* YSi2N3 (C2/m, No. 12): r²SCAN mean atomic volume 13.0 A^3/atom
* VTa2N5 (P21/c, No. 14): r2SCAN+rVV10 mass per unit volume 8.29 g/cm^3, ΔE vs. competing phases 109 meV per atom, atomization energy per atom 6.83 eV per atom
* BeNb4Si (P4/mcc, No. 124), (112) slab: r²SCAN work function Φ 3.93 eV
* Ru2HfTe6 (Pbca, No. 61): r2SCAN+rVV10 mean atomic volume 24.3 A^3/atom